First-principles data

When substitutional carbon on the selenium site (site 1 of 4) in 4Hc-tantalum diselenide (P63mc) (1 in 24) is calculated with r2SCAN+SOC (remark: doubtful: it includes the strain energy of another functional's geometry), the ΔE_sub is 2.6 eV. When substitutional indium on the silver site in SrAg3Al2 (P6/mmm) (1 in 18) is calculated with HSE06, the ΔE_sub is 0.0 eV. When Li substituting for Ag in NbPd9Ag2 (P4/mmm) (1 in 4) is calculated with PET-OMAD-S (machine-learned potential), the ΔE_sub is -0.9 eV. We ran HSE06 on substitutional bromine on the sulfur site in ordered BeS0.5Se0.5 (I-42d) (1 in 8) (remark: doubtful: it includes the strain energy of another functional's geometry) and found that its ΔE_sub is 3.1 eV. When V substituting for Cu in chalcostibite CuSbS2 (Pnma) (1 in 8) is calculated with PBEsol, the ΔE_sub is 0.3 eV. When substitutional lead on the indium site in ordered In0.25Ga0.75P0.75Sb0.25 (Pm) (1 in 4) is calculated with HSE06 (remark: doubtful: it includes the strain energy of another functional's geometry), the ΔE_sub is 1.9 eV. We ran r2SCAN on substitutional nickel on the zinc site in RhZnSn (F-43m) (1 in 8) and found that its ΔE_sub is 0.8 eV. When substitutional zinc on the gallium site (site 1 of 3) in ordered In0.25Ga0.75S (R3m) (1 in 12) is calculated with LDA (remark: doubtful: it includes the strain energy of another functional's geometry), the ΔE_sub is 0.7 eV.